Calculated properties

Pd on Zr's site in monoclinic ZrO2 (space group P21/c) (charge +2, spin 1, about C1 symmetry, nucleus: O with 3 Zr at 2.06 to 2.14 Å, 4.75 Å from the atom with the most spin) was studied in r²SCAN on HSE06 geometries (remark: a lower, rearranged state exists; the sign means little, as η is near 1), where its ¹⁷O NQCC equals -0.82 MHz.
Within r²SCAN on HSE06 geometries, a defect pair of zinc on the gallium site and silicon on the gallium site in β-gallium(III) oxide (charge +1, spin 1/2, on the Ga site with 4 O at a mean 1.84 Å and the Ga site with 4 O at a mean 1.84 Å, about C1 symmetry, nucleus: O with 3 Ga at 1.87 to 2.01 Å, 2.4 Å from the atom with the most spin) is found to have a ¹⁷O NQCC of 1.16 MHz and a N↑ − N↓ in the atom's Voronoi cell of 0.243 electrons.